Simulation summary

* α-cristobalite SiO2(101) with 4.9 single silanols per nm², reaction O-H* + Al(iBu)3 → O-Al(iBu)2* + isobutane (first ligand exchange), 1.63 nm² cell: HSE06-D3(BJ)//r²SCAN+rVV10 (remark: not checked against measurements) adsorption energy before reaction (negative if bound) -1.48 eV, reaction energy (from the separated reactants to the separated products) -2.61 eV, reaction energy (from the separated reactants to the separated products, at the best site found) -2.89 eV, reaction energy (from the separated reactants to the adsorbed products, before desorption) -2.94 eV, desorption energy of the gaseous product 0.33 eV